compound & space group & system & functional & remark & result \\
\hline
CH2C(O)CHC(CH)O on Mo(321) & - & - & r2SCAN+rVV10//rev-vdW-DF2 & the same calculation in rev-vdW-DF2 missed its lab check & formation energy referenced to gas-phase CH4, H2O and H2 2.84 eV \\
h-boron nitride & - & Pd in an interstitial position (Pd_i) & r2SCAN+rVV10 with HSE06 band edges & a lower state may be missing & zero-phonon line for electron capture in charge state +1 3.98 eV; relaxation energy for electron capture in charge state +1 0.52 eV; mean phonon energy ħω for electron capture at q = +1 95 meV; classical activation energy for non-radiative electron capture by a centre of charge +1 5.83 eV; emission FWHM at 300 K for electron capture in charge state +1 0.54 eV \\
tetragonal (P42/nmc) phase of Hf0.5Zr0.5O2 doped with Sc on 12.5% of cation sites, with 3.12% of the O sites vacant for charge compensation & - & on a (111) polar-phase template at +2% epitaxial strain, in its own energetically favored orientation, one Hf14Zr14Sc4O62 quasirandom configuration & DFT-LDA & not checked against measurements; the tetragonal cell is distorted, and is tetragonal only on average & calculated bandgap (counting any defect levels) 3.99 eV \\
hydroxylated (-111) surface of monoclinic HfO2 with 2.3 terminal and 2.3 bridging OH groups per nm² & - & surface O atom (bonded to 3 Hf, and to Si of the adsorbate; 1.1 Å below the adsorbate-free surface's top heavy atom) beside the adsorbed product of the step O-H* + SiCl4 → O-SiCl3* + HCl, areal coverage of 0.76 per square nanometer & r2SCAN on r2SCAN+rVV10 geometries & the product may have lower forms & Bader effective charge of oxygen in the ground state -1.49 e; Bader charge on core-ionised O, counting the hole's positive charge -0.90 e \\
clean W(110) surface & - & Mo(CO)6 adsorbed on a full inhibitor layer of hexafluoroacetylacetone (enol) (bound by Hhfac → C5HO2F6* + ½ H2; 2.0 per nm²), in-plane cell area 1.48 nm² & rev-vdW-DF2//r2SCAN+rVV10 & not checked against measurements & molecular adsorption energy, E(surface + molecule) − E(surface) − E(molecule) -0.50 eV \\
the reaction C2H6* → 2 CH3* on Si-terminated tetragonal WSi2(112) & - & - & r2SCAN+rVV10//rev-vdW-DF2 & not checked against measurements & ΔE of reaction with adsorbates at infinite separation -1.60 eV \\
single Mo adatom on the Cu_0.75Si_0.25 top layer of Cu(100) & - & - & transition-state theory on PBEsol with r2SCAN+rVV10's prefactor & not checked against measurements; the adatom is metastable, as it's lower once it enters or rearranges the surface; functionals disagree on its spin; the added element's arrangement is assumed; the prefactor is assumed, and may be tenfold off; only a scale, as the barrier is under 3 kT & rate per path of the adatom exchange mechanism with a surface-layer atom at 250 °C 2.7e+11 s⁻¹; rate per path of the adatom exchange mechanism with a surface-layer atom at 400 °C 4.8e+11 s⁻¹ \\
amorphous InGaZnO4 of low density (5.53 g/cm³) & - & O atom (neighbours Ga at 1.87 Å (which has 3 O), Ga at 1.91 Å (4 O), In at 2.29 Å (6 O), In at 2.46 Å (6 O); 2.96 Å from the defect) at an O vacancy (charge +1; the missing O was bonded to 2 Ga and 2 Zn; nearest metals Zn at 1.8 Å, Ga at 2.1 Å, Ga at 2.4 Å, Zn at 2.6 Å and Ga at 3.1 Å) & HSE06 on r2SCAN geometries & not checked against measurements; a learned potential made the glass; this form is never the stable one in HSE06 & ¹⁷O a_iso -26.8 MHz; ¹⁷O hyperfine coupling A_xx (smallest-magnitude principal value) -17.7 MHz; principal ¹⁷O HFCC (middle in magnitude) -18.0 MHz; largest-magnitude principal value of the ¹⁷O hyperfine tensor -44.8 MHz \\
vanadium disilicide & P6222 & freestanding 0.42-nm-thick (0001)-oriented thin film, 2-layer slab & RPBE on rescaled r2SCAN geometries & - & maximum atomic magnetic moment 1.50 μ_B; lowest signed atom-resolved magnetic moment (positive along the largest moment) -1.50 μ_B; summed site magnetic moments Σm_i per 6-atom cell 0.00 μ_B \\
amorphous Si3N4 surface with 4.3 NH2 nm⁻² and 4.3 NH nm⁻² & - & reaction N-H* + WOCl4 → N-WOCl3* + HCl, 1.16 nm² supercell, gas pressure 10 Pa & transition-state theory on rev-vdW-DF2//r2SCAN+rVV10 & this method missed its lab check on sticking probabilities; includes a surface proton's move; its edge-sharing tetrahedra may be unusually reactive; one patch of a glass that a learned potential made; the saddle may be that of another motion; the slab has a lower form & Arrhenius activation energy of the reaction from the adsorbed state at 250 °C 1.25 eV; log k (base 10, k in s⁻¹) for the surface reaction from the adsorbed state at 250 °C 3.7 \\
2-atom iridium cluster on an unsupported MoS2 monolayer with one out of 16 upper-layer S atoms missing & - & most favorable stacked or standing-up configuration & r2SCAN+rVV10 & - & shortest Ir-Ir bond length in the cluster 2.30 Å; shortest interatomic distance to S in the surface 2.29 Å; Q_Bader of the cluster 0.15 e; Hirshfeld net spin population N↑ − N↓ of the cluster 3.0 μ_B; cluster–substrate binding energy excluding the relaxation of the detached cluster (positive = bound) 3.07 eV \\
hydroxylated α-cristobalite SiO2(101) with 4.9 single silanols per nm² & - & etch step (*NH)3SiF + HF(g) → (*NH)2SiF2 + *NH2 (HF breaking the Si-N back bond; NH in place of three of the site's O neighbours), 1.63 nm² slab cell & ωB97M-V//r2SCAN+rVV10 with a CCSD(T) cluster correction & not checked against measurements & E_ads before reaction (negative = bound) -0.61 eV; product energy with respect to the separated reactants -0.48 eV \\
organosilicate glass (SiCOH) with one methyl group to three Si (modelled as Si30C10O55H30) & - & one Ne atom, at one cell's bottleneck, in a ring of 13 Si and 13 O atoms, centred 1.55 Å from the nearest atom of the undisturbed glass, closest contact Ne to H 2.25 Å & rev-vdW-DF2 on r2SCAN+rVV10 geometries & not checked against measurements; the glass is a bond-switching model & permeation activation energy E_P (maximum along the most favorable pathway through the glass, measured from the free gas) 0.26 eV; diffusion activation energy E_D (maximum along the most favourable pathway through the glass, measured from the most stable site) 0.35 eV \\
ferroelectric Pca2_1 ZrO2(001) film sandwiched between W-terminated WN(0001) electrodes under short-circuit conditions & - & 8 cation layers thick, NiAs-type WN strained to match the film, abrupt interfaces, single domain, polarization referenced to cubic fluorite & self-consistent HSE06 on r2SCAN+rVV10 geometries & not checked against measurements; the electrode is strained by up to 6.8%; a hybrid is unreliable in the metal & electric field across the film thickness (negative when opposing the polarisation) 0.0 MV/cm \\
amorphous In-Ga-Zn oxide (In:Ga:Zn = 2:1:2) & - & O atom (bonded to 1 In, 1 Ga and 2 Zn; 2.94 Å from the defect) at an O vacancy (charge 0; the missing O was bonded to 2 In, 1 Ga and 1 Zn; nearest metals Zn at 1.5 Å, In at 1.9 Å, Ga at 2.5 Å, In at 2.6 Å and Zn at 3.1 Å) & LAK on r2SCAN geometries & such values missed their lab check; a learned potential made the glass & nuclear quadrupole coupling constant C_Q of ¹⁷O -1.39 MHz \\
SiH2(NEt2)2 adsorbed on a free sheet of graphene & - & adsorbed as the whole molecule, 0.77 per square nanometre & rev-vdW-DF2//r2SCAN+rVV10 & not checked against measurements & energy of adsorption, negative when adsorption is favorable -0.63 eV \\
β-Ga2O3 & C2/m & N on O's site next to a vacancy of O, charge 0, spin 1/2, on the O site with 3 Ga at a mean 1.91 Å and the O site with 4 Ga at a mean 2.01 Å, about Cs symmetry, nucleus: O with 3 Ga at 1.84 to 1.95 Å, 1.85 Å from the atom with the most spin, mean of 2 alike & r2SCAN on HSE06 geometries & this charge is never the stable one; in a test radical the isotropic part was over 25% off the all-electron value & isotropic ¹⁷O hyperfine constant A_iso -52.2 MHz; oxygen-17 anisotropic hyperfine constant b, defined by A∥ = a + 2b -10.3 MHz \\
interstitial O2 in an amorphous In–Ga–Zn oxide with atomic ratio In:Ga:Zn = 3:1:2 & - & site bordering a void, molecular O2 with S = 1 for q = 0, O–In bond length 2.59 Å, other O without metal bonds & HISS & a learned potential made the glass; not checked against measurements, and a related check on crystals missed; one site in one model & effective U parameter (correlation energy) 0.48 eV \\
Hf0.5Zr0.5O2:Sc,Ta (3.12 and 3.12 cat%, respectively) in the monoclinic P21/c phase & - & zero stress, one Hf15Zr15ScTaO64 special quasirandom structure (SQS) & r2SCAN+rVV10 & - & ECN of Ta 6.6; mean interatomic distance from Ta to its bonded neighbors 2.044 Å; ECN of O 3.4; mean interatomic distance from O to its bonded neighbors 2.131 Å \\
lanthanum-substituted ZrO2 in the ferroelectric o-phase (Pca21) with a cation doping level of 6.25%, a compensating vacancy concentration of 1.56% of O sites and sequential dopant filling of adjacent (001) cation layers & - & uniform switching with interconversion of polar and spacer layers, Zr30La2O63 supercell, no external stress & r2SCAN meta-GGA & not checked against measurements & polarization switching barrier 40.9 meV per formula unit; end-point energy difference of the switching path (final minus initial) at fixed dopant arrangement 12.0 meV per formula unit; ferroelectric polarization P_s along c, half of the total reversal 2P_s 47.6 μC/cm² \\
substitutional N on the O site in amorphous In-Ga-O (In:Ga = 1:2) & - & O site coordinated by two Ga (1.85, 2.21 Å) and two In (2.12, 2.19 Å) in the pristine host & r2SCAN meta-GGA & a learned potential made the glass; not checked against measurements, and a related check on crystals missed; the RPA puts such levels lower in energy; one site in one model & trap depth E_c − E_t (-1/+1) 1.20 eV \\
gas-phase dissociative ionization e⁻ + Ti(NH2)2(NMe2)2 → Ti(NH2)2(NMe2) + NMe2⁺ + 2 e⁻ & - & - & r2SCAN-D4//ωB97X-D3(BJ) & not checked against measurements; a ground state's spin is unsure; the ion is taken intact, though it has a lower isomer & thermochemical threshold E_th(0 K) 11.82 eV \\
Si (Fd-3m) with Sn on 3.12% of the Si sites (1.5×10²¹ cm⁻³) & - & periodic array of neutral dopants, at the undoped r2SCAN lattice, no spin-orbit coupling & LAK on r2SCAN geometries & not checked against measurements & M_rms·V_cell for dopant scattering of electrons (q = 1.15 Å⁻¹, states 0.13 eV from E_c) 14 eV Å³ \\
amorphous mixed oxide of indium, gallium and zinc in the atomic proportions 4:2:3 & - & O atom (bonded to 1 In and 3 Zn; 2.84 Å from the defect) at an O vacancy holding one H (charge -1; as H on metal; the missing O was bonded to 1 In, 1 Ga and 1 Zn; nearest metals Ga at 1.4 Å, In at 1.8 Å, Zn at 2.2 Å, In at 3.2 Å and Zn at 3.3 Å) & HSE06 on r2SCAN geometries & such values missed their lab check; a learned potential made the glass; it may ionize in a larger cell; metals trap two of the electrons, and in HSE06 such forms are almost never as stable as charge +1 & nuclear quadrupole coupling constant C_Q of ¹⁷O -1.48 MHz \\
the gas-phase reaction Ta(NEt2)5 → TaH(NEt2)4 + EtN=CHMe & - & - & PBE0-D3(BJ) & not checked against measurements & ΔH_298K for the reaction 121.1 kJ mol⁻¹; reaction entropy change at 298 K, 1 bar 227 J/(mol K) \\
SiO2 etching in water (cluster Si(OSiH3)2(OH)-OSiH3, Si-O bond broken by 2 HF) & - & microsolvated by 3 additional H2O, c(preassociated etchant) = 1 mol/L, associative path & PBE0-D3(BJ)/SMD//B3LYP-D4 & this method missed its lab check; the change with temperature is unreliable & log10 of the pseudo-first-order Eyring rate constant per bond in s⁻¹ at 80 °C and 1 mol/L preassociated etchant 0.8 \\
SiBrCl* → SiCl* + Br* on Si-terminated TiSi(210) (b < c < a) & - & - & rev-vdW-DF2 & not checked against measurements & ΔE of reaction with adsorbates at infinite separation 0.03 eV \\
m-zirconia & - & La incorporated on the Zr sublattice (La_Zr), charge +1, spin 1, about C1 symmetry, nucleus: Zr with 7 O at 2.03 to 2.45 Å, 2.06 Å from the atom with the most spin & DD-PBE0 on HSE06 geometries & a lower, rearranged state exists; the isotropic part is numerically unsure by about 3 MHz; the isotropic part lacks core polarization & a_iso(⁹¹Zr) 6.74 MHz \\
gaseous SiH3 & - & - & ωB97M-V//PBE0-D3(BJ) & - & ground-state spin multiplicity 2 \\
Au & Fm-3m & free-standing 1.07 nm diameter [100] nanowire, 21 atoms per repeat & RPBE on rescaled r2SCAN geometries & - & density of states at the Fermi level 0.403 states/(eV atom) \\
amorphous In-Ga-Zn oxide (In:Ga:Zn = 1:1:4) & - & Ga atom (bonded to 4 O; 3.18 Å from the defect) at an O vacancy holding two H (charge 0; as two H on metals; the missing O was bonded to 1 In and 3 Zn; nearest metals Zn at 1.9 Å, Zn at 2.1 Å, Zn at 2.3 Å, In at 2.6 Å and Zn at 3.1 Å) & LAK on r2SCAN geometries & such values missed their lab check; a learned potential made the glass & ⁷¹Ga NMR quadrupolar coupling parameter C_Q 11.4 MHz \\
antipolar orthorhombic (Pbca) Hf0.5Zr0.5O2 with Al on 6.25% of the cation sites, Ge on 3.12% of the cation sites and compensating vacancies on 1.56% of the O sites & - & stress-free, one quasi-random Zr15Hf14Al2GeO63 cell & r2SCAN+rVV10 & - & ECN of Ge 4.9; mean interatomic distance from Ge to its bonded neighbors 1.882 Å; ECN of O 3.3; mean interatomic distance from O to its bonded neighbors 2.108 Å \\